Computed values

| Compound | Space group | Case | Functional | Remark | E_vac − EF [eV] |
|---|---|---|---|---|---|
| RaWF6(11-20) surface | No. 166 | 3.8 Å thick layer | GGA-PBEsol | - | 3.27 |
| MgRuIn2(010) surface | No. 63 | 10.5 Å thick layer | GGA-PBEsol | - | 3.25 |
| Ag8Ge(100) surface | No. 139 | 8.6 Å thick layer | r²SCAN | - | 4.22 |
| Mg3Y3CuZn2(10-10) surface | No. 189 | 19.2 Å thick layer | r2SCAN+SOC | - | 3.11 |
| Fe2Pd8Au | - | (001) film, about 12 Å thick (on the ordered crystal's own axes), with Pt for the outermost Pd | HSE06 | doubtful: the cells may be in different spin or electronic states, so their differences needn't come from the stated change | 4.73 |
| Ti3Mo3Ge2Si | P-62m | (10-10) surface, 6.0 Å film | GGA-PBEsol | - | 4.26 |
| In2BiTe(001) surface | No. 63 | 9.2 Å thick layer | r2SCAN+D4 | - | 4.30 |
| Hf2Ni2Au(100) surface | No. 127 | 10.4 Å thick layer | r²SCAN | - | 3.71 |
| Sc5SiSe4 | - | (100)-cut slab, ~9 Å slab cut parallel to the {310} planes of the cubic parent structure | r²SCAN | - | 3.07 |
| Pt7Ag5 | C2/m | (001) surface, 13.7 Å film | LDA | - | 5.75 |
| PdZn5(010) surface | No. 38 | 4.2 Å thick layer | HSE06 | - | 4.06 |
| RhNi4 | I4/mmm | (001) surface, 8.7 Å film | GGA-PBEsol | - | 4.95 |